formula  space group  case  theory  remark  result
monoclinic HfO2  P21/c  Si on Hf's site next to Zr on Hf's site, charge -1, spin 1/2, about C1 symmetry, nucleus: O with 1 Si at 1.70 Å, 1 Hf at 2.12 Å and 1 Zr at 2.14 Å, 1.7 Å from the atom with the most spin  DD-PBE0 on HSE06 geometries  -  ¹⁷O hyperfine coupling (Axx + Ayy + Azz)/3 -31.5 MHz; anisotropic ¹⁷O hyperfine coupling constant b (A∥ = a + 2b) -7.72 MHz; quadrupolar coupling constant χ of oxygen-17 2.48 MHz; integrated spin magnetization in the atom's Voronoi volume 0.045 electrons
alpha-Al2O3  R-3c  Cl on O's site next to N on O's site, charge +1, spin 1/2, about C1 symmetry, nucleus: O with 4 Al at 1.87 to 1.97 Å, 2.81 Å from the atom with the most spin  r2SCAN on HSE06 geometries  in a test radical the isotropic part was over 25% off the all-electron value  ¹⁷O hyperfine coupling (Axx + Ayy + Azz)/3 -4.98 MHz; anisotropic ¹⁷O hyperfine coupling constant b (A∥ = a + 2b) -3.06 MHz